First-principles data

formula; space group; case; functional; remark; result; observed
MoFeIr₂; P4/mmm; -; r2SCAN+SOC; -; "average DOS within approximately ±0.2 eV of the Fermi level 0.656 states/eV per atom; Fermi-surface average of v_F 4.103 10⁵ m/s"; -
Ca₂HfBiO₆; P1̄; on the lattice of Ba2HfBiO6; GGA-PBEsol; -; average DOS within approximately ±0.2 eV of the Fermi level 0.335 states/eV per atom; -
In3PSb2; P4/mmm; -; DFT-LDA; -; average DOS within approximately ±0.2 eV of the Fermi level 0.535 states/eV per atom; -
NbCr₃Al₂C₂; P3m1; -; rMS-RPBEl; doubtful: the average over energy may be far from the value at the Fermi level itself, and can even change the other way; average DOS within approximately ±0.2 eV of the Fermi level 0.620 states/eV per atom; -
BaLaTi2S5; P4/mmm; -; SCAN; -; average DOS within approximately ±0.2 eV of the Fermi level 0.443 states/eV per atom; -
Ti₂W₃Ni; C2; at 8 GPa; DFT-LDA; -; average DOS within approximately ±0.2 eV of the Fermi level 0.984 states/eV per atom; -
tantalum(IV) oxide (TaO₂); Fmm2; -; SOGGA; -; "average DOS within approximately ±0.2 eV of the Fermi level 0.574 states/eV per atom; Fermi-surface average of v_F 2.370 10⁵ m/s"; -
Pb₃SiO; Pm3̄m; -; SCAN+rVV10; -; average DOS within approximately ±0.2 eV of the Fermi level 0.210 states/eV per atom; -
WPt₅; P4/mmm; at 5 GPa; r²SCAN; -; average DOS within approximately ±0.2 eV of the Fermi level 1.121 states/eV per atom; -
TaWMoS₆; Cm; -1% biaxial strain in the (001) plane; r2SCAN+D3(BJ); -; "average DOS within approximately ±0.2 eV of the Fermi level 0.291 states/eV per atom; energy difference ΔE with respect to the unstrained lattice 1.945 meV atom⁻¹; avg. in-plane stress (+ = tension) -1.569 GPa"; -
Fe₆AlSi; R3̄m; -; DFT-LDA; doubtful: the result may owe much to the strain of another method's geometry; "average DOS within approximately ±0.2 eV of the Fermi level 0.836 states/eV per atom; spin polarisation near the Fermi level -28.16 %"; -
UCuP₂; P4/nmm; -; GGA-PBEsol; -; "average DOS within approximately ±0.2 eV of the Fermi level 1.407 states/eV per atom; spin polarisation near the Fermi level 75.28 %; Voigt–Reuss–Hill shear modulus 63.90 GPa; VRH Young's modulus 165.7 GPa; stiffness matrix element C11 231.7 GPa; stiffness matrix element C12 79.94 GPa"; -
WRh₃; P6₃/mmc; -; GGA-PBEsol; -; average DOS within approximately ±0.2 eV of the Fermi level 0.724 states/eV per atom; -
Zr₂ScRu₃; Immm; -; r²SCAN; -; average DOS within approximately ±0.2 eV of the Fermi level 0.625 states/eV per atom; -
Fe₃Au₂; P4/mmm; on the lattice of Fe3Ni2; HSE; doubtful: it relaxed to a cell whose proportions differ from the given one's by over 8%; "average DOS within approximately ±0.2 eV of the Fermi level 0.364 states/eV per atom; spin polarisation near the Fermi level -54.09 %; highest spin moment of any atom 3.183 μB"; -
UNi₂P₂; I4/mmm; +0.75% uniaxial strain along [110]; GGA-PBEsol; doubtful: the average over energy may be far from the value at the Fermi level itself, and can even change the other way; average DOS within approximately ±0.2 eV of the Fermi level 1.313 states/eV per atom; -
TiPtGe; P21/m; on the lattice of VPtGe; GGA-PBEsol; -; "average DOS within approximately ±0.2 eV of the Fermi level 0.593 states/eV per atom; Voigt–Reuss–Hill shear modulus 77.69 GPa; VRH Young's modulus 209.6 GPa; Poisson's ratio (Voigt–Reuss–Hill average) 0.349; polycrystalline P-wave velocity 5.225 km/s; polycrystalline transverse sound velocity 2.517 km/s"; -
isoferroplatinum (FePt₃); -; +1.6% uniaxial strain along [111]; mBEEF; not the ground state; "average DOS within approximately ±0.2 eV of the Fermi level 0.837 states/eV per atom; Fermi-surface average of v_F 4.091 10⁵ m/s; spin polarisation near the Fermi level -21.34 %; highest spin moment of any atom 3.500 μB; energy difference ΔE with respect to the unstrained lattice 3.287 meV atom⁻¹; axial stress under uniaxial loading (tensile positive) 4.705 GPa"; unstrained FePt3 (Cu3Au type, Pm-3m): ordered moment 3.3 μB (for Fe, atomically ordered, neutron diffraction)
Hf6InGaN; F-43m; -; DFT-LDA; -; average DOS within approximately ±0.2 eV of the Fermi level 0.879 states/eV per atom; -
ZrTaNbSb; I4/mmm; -; r2SCAN+D3(BJ)-ATM; -; average DOS within approximately ±0.2 eV of the Fermi level 0.633 states/eV per atom; -
ordered TaGa₀.₇₅Al₀.₂₅; Pmm2; +1.5% uniaxial strain along [001]; r²SCAN; -; "average DOS within approximately ±0.2 eV of the Fermi level 0.226 states/eV per atom; energy difference ΔE with respect to the unstrained lattice 2.616 meV atom⁻¹; axial stress under uniaxial loading (tensile positive) 3.314 GPa"; -
Cu₂Au₂Sn; P3m1; -; GGA-PBEsol; doubtful; average DOS within approximately ±0.2 eV of the Fermi level 0.365 states/eV per atom; -
ordered In₀.₅Al₀.₅P₀.₇₅Sb₀.₂₅; R3m; -3% biaxial strain in the (11-20) plane; r²SCAN; -; "average DOS within approximately ±0.2 eV of the Fermi level 0.051 states/eV per atom; energy difference ΔE with respect to the unstrained lattice 19.45 meV atom⁻¹; avg. in-plane stress (+ = tension) -4.173 GPa"; -
SrCoCdGa₂; P4/mmm; on the lattice of SrCoZnGa2; DFT-LDA; -; "average DOS within approximately ±0.2 eV of the Fermi level 0.661 states/eV per atom; highest spin moment of any atom 0.000 μB"; -
TaW₂N₃; R32; -; GGA-PBEsol; -; "average DOS within approximately ±0.2 eV of the Fermi level 0.454 states/eV per atom; Voigt–Reuss–Hill shear modulus 204.8 GPa; VRH Young's modulus 522.9 GPa; stiffness matrix element C11 677.2 GPa; stiffness matrix element C12 206.5 GPa; stiffness matrix element C13 245.2 GPa"; -
In₂SnO; P6₃/mmc; -; HSE; -; "average DOS within approximately ±0.2 eV of the Fermi level 0.276 states/eV per atom; stiffness matrix element C11 65.16 GPa; stiffness matrix element C12 68.01 GPa; stiffness matrix element C13 41.64 GPa; stiffness matrix element C33 91.11 GPa; stiffness matrix element C44 -4.73 GPa"; -
Sn8Pb; I4/mmm; -; r²SCAN; doubtful; average DOS within approximately ±0.2 eV of the Fermi level 0.476 states/eV per atom; -
Sr₂PtI; P2₁/m; -; MS1; -; average DOS within approximately ±0.2 eV of the Fermi level 0.396 states/eV per atom; -
TiCoNi₂Ge₂; P4mm; on the lattice of TiPdNi2Ge2; PBEsol+SOC; -; "average DOS within approximately ±0.2 eV of the Fermi level 1.204 states/eV per atom; highest spin moment of any atom 1.269 μB; maximum absolute m_orb over all atomic sites 0.112 μB"; -
ZnPbSi4N2; P-6m2; -; r2SCAN-L; -; average DOS within approximately ±0.2 eV of the Fermi level 0.392 states/eV per atom; -
Nb₃WAl₂B₂; P3m1; -; GGA-PBEsol; -; "average DOS within approximately ±0.2 eV of the Fermi level 0.372 states/eV per atom; Voigt–Reuss–Hill shear modulus 113.1 GPa; VRH Young's modulus 278.6 GPa; stiffness matrix element C11 305.5 GPa; stiffness matrix element C12 94.53 GPa; stiffness matrix element C13 119.5 GPa"; -
Pt₂NiCuAl₆; P3m1; on the lattice of Pt2NiAgAl6; HSE; -; average DOS within approximately ±0.2 eV of the Fermi level 0.167 states/eV per atom; -